First-principles data

| Compound | System | Functional | Remark | Result |
|---|---|---|---|---|
| a shorted capacitor of wurtzite Al0.67Sc0.33N (0001) between Pt(111) electrodes | 8 cation planes thick, ordered alloy with zigzag chains of the rarer cation, fcc Pt strained to fit the film, single domain, with 1/3 O added for each outermost cation at its top interface, polarized away from the top interface, planes counted from the interface that the polarization points away from | r2SCAN+rVV10 | not checked against measurements; an interface reacted | out-of-plane polar cation–anion displacement in cation layer 7 0.53 Å; out-of-plane polar cation–anion displacement in cation layer 8 0.58 Å |
| a shorted capacitor of tetragonal (P4mm) BaTiO3 (001) on SrO-ended SrRuO3(001) and under Al(001) | 17 cation planes thick, ending in TiO2, cubic perovskite SrRuO3 and fcc Al strained to fit the film, abrupt single-domain model, polarized away from the top interface, reached by spontaneous reversal from the opposite polarity, planes counted from the interface that the polarization points away from | r2SCAN+rVV10 | not checked against measurements; an electrode reconstructed | out-of-plane polar cation–anion displacement in cation layer 7 0.16 Å; out-of-plane polar cation–anion displacement in cation layer 8 0.14 Å; out-of-plane polar cation–anion displacement in cation layer 9 0.15 Å; out-of-plane polar cation–anion displacement in cation layer 10 0.14 Å; out-of-plane polar cation–anion displacement in cation layer 11 0.15 Å; out-of-plane polar cation–anion displacement in cation layer 12 0.14 Å |
| wurtzite Al₀.₆₇Sc₀.₃₃N(0001) film sandwiched between two Al(111) electrodes under short-circuit boundary conditions | 8 cation planes thick, ordered alloy with zigzag chains of the rarer cation, fcc Al strained to fit the film, abrupt single-domain model, polarized from bottom to top, with one N moved from the film's outermost layer into the electrode at the bottom interface, one per 55 Å², neutral cell, planes counted from the interface that the polarization points away from | r2SCAN+rVV10 | not checked against measurements; an electrode reconstructed | out-of-plane polar cation–anion displacement in cation layer 7 0.50 Å; out-of-plane polar cation–anion displacement in cation layer 8 0.55 Å |
| KNbO₃(001) thin-film capacitor (polar tetragonal P4mm phase) with TiN(001) electrodes at zero bias (short circuit) | 17 cation planes thick, ending in KO, rock-salt TiN strained to fit the film, started as one domain, polarity named as it started, planes counted from the interface that the polarization points away from | r2SCAN+rVV10 | not checked against measurements; the electrode is strained by up to 6.0%; the film split into two opposed domains, so its polarization and field are only means | out-of-plane polar cation–anion displacement in cation layer 7 0.07 Å; out-of-plane polar cation–anion displacement in cation layer 8 0.08 Å; out-of-plane polar cation–anion displacement in cation layer 9 0.03 Å; out-of-plane polar cation–anion displacement in cation layer 10 0.00 Å; out-of-plane polar cation–anion displacement in cation layer 11 -0.03 Å; out-of-plane polar cation–anion displacement in cation layer 12 -0.08 Å |
| ferroelectric t-PbZr₀.₅Ti₀.₅O₃(001) (P4mm) between (001)-oriented rhodium plates with no voltage across them | 17 cation planes thick, ending in PbO, ordered alloy, fcc Rh strained to fit the film, single domain, planes counted from the interface that the polarization points away from | r2SCAN+rVV10 | not checked against measurements; the electrode is strained by up to 6.0%; an interface reacted | out-of-plane polar cation–anion displacement in cation layer 7 0.49 Å; out-of-plane polar cation–anion displacement in cation layer 8 0.36 Å; out-of-plane polar cation–anion displacement in cation layer 9 0.49 Å; out-of-plane polar cation–anion displacement in cation layer 10 0.36 Å; out-of-plane polar cation–anion displacement in cation layer 11 0.49 Å; out-of-plane polar cation–anion displacement in cation layer 12 0.36 Å |